{"formula": "Ti4Nb2O13", "sg": "C2/c", "xc": "r²SCAN", "calculated Kane energy E_P of the lowest direct interband transition [eV]": 0.00}
{"formula": "SnI3Cl3", "sg": "P-1", "xc": "r²SCAN+rVV10", "calculated Kane energy E_P of the lowest direct interband transition [eV]": 0.15}
{"formula": "Li2SiTe3", "sg": "Cmc21", "xc": "r²SCAN+rVV10", "calculated Kane energy E_P of the lowest direct interband transition [eV]": 0.12, "calculated energy of the absorption threshold above the fundamental gap [eV]": 0.37}
{"formula": "LiInSnSe4", "sg": "I-4", "xc": "r²SCAN+rVV10", "calculated Kane energy E_P of the lowest direct interband transition [eV]": 2.64, "calculated energy of the absorption threshold above the fundamental gap [eV]": 0.05}